First-principles data

According to GGA-PBEsol, ordered In₀.₅Ga₀.₅P₀.₅Sb₀.₅ [Pmn2₁] has an enthalpy of formation of -0.14 eV atom⁻¹. According to r2SCAN+D3(BJ), LuGeNO₂ [Imma] (remark: doubtful: it includes the strain energy of another functional's geometry) has an enthalpy of formation of -1.99 eV atom⁻¹. At the r²SCAN level, Ba2AgN [R3m] shows an enthalpy of formation of -0.42 eV atom⁻¹. According to GGA-PBEsol, Hg2Sn2BiAs3 [C2] has an enthalpy of formation of 0.05 eV atom⁻¹.